formula & system & theory & remark & result \\
\hline
thermal ALD of Pt on Pt(111) using Pt(CH3)2(COD) followed by N2O & doses: 10 Pa for 2 s then 100 Pa for 10 s, with 5 s purges, cod: 1,5-cyclooctadiene & a mean-field microkinetic model on RPBE//rev-vdW-DF2 (worse than guessing on published processes) & this model missed its lab check; the precursor already loosens a ligand as it lands; the model has no sink for the precursor's carbon, so any that stays limits growth; no growth of Pt; that may be false, as this functional puts deposition too far uphill & net Pt gain per ALD cycle at a substrate temperature of 100 °C 0.00 atoms/nm²; net Pt gain per ALD cycle at a substrate temperature of 200 °C 0.00 atoms/nm²; net Pt gain per ALD cycle at a substrate temperature of 300 °C 0.00 atoms/nm²; net Pt gain per ALD cycle at a substrate temperature of 400 °C 0.00 atoms/nm² \\
thermal ALD of PtSi on Si-terminated PtSi(011) (axes b < a < c) from Pt(CH3)2(cod), then SiH4 & doses: 10 Pa for 2 s then 100 Pa for 10 s, with 5 s purges, cod: 1,5-cyclooctadiene & a mean-field microkinetic model on r2SCAN+rVV10//rev-vdW-DF2 (worse than guessing on published processes) & this model missed its lab check; growth from the precursor alone may be false; the model has no sink for the precursor's carbon, so any that stays limits growth; saturation is unsure, as dense layers rebuild the surface; no growth of PtSi, with solid SiC favoured; that may be false, as this functional puts deposition too far uphill & net Pt gain per ALD cycle at a substrate temperature of 300 °C 0.00 atoms/nm²; net Si gain per ALD cycle at a substrate temperature of 300 °C 0.00 atoms/nm² \\